First-principles data

With LAK on r²SCAN geometries, we obtain for an O atom (bonded to 4 In; to 3 In without the defect; 3.69 Å from the defect) at an O vacancy (charge 0; the missing O was bonded to 3 In; nearest metals In at 1.8 Å, In at 2.3 Å, In at 2.3 Å, Ga at 3.6 Å and Zn at 3.6 Å) in low-density amorphous InGaZnO4 (5.53 g/cm³) (remark: such values missed their lab check; a learned potential made the glass) a ¹⁷O quadrupole coupling constant (C_Q) of 3.57 MHz.